Calculated properties

[r²SCAN on HSE06 geometries] wurtzite aluminium nitride, O_N-O_N associate, charge -1, spin 1/2, about C1 symmetry, nucleus: Al with 1 O at 1.80 Å, 2 N at 1.90 to 1.91 Å and 1 Al at 2.54 Å, 2.9 Å from the atom with the most spin (remark: this charge is never the stable one): ²⁷Al nuclear quadrupole coupling constant (NQCC) = -3.30 MHz, site spin magnetisation (Voronoi-cell integration) = 0.164 electrons